| compound | case | method | remark | binding energy (positive if bound) relative to 2 free F atoms (charge 0 before and after) [eV] |
|---|---|---|---|---|
| an O vacancy with added 2 F near the interface of amorphous Al2O3 on amorphous InGaZnO4 | 0.6 Å into the amorphous Al2O3 from interface 1 | hybrid DFT (HSE06) | one site in one model; includes a wider rearrangement of the stack; not checked against measurements | 11.99 |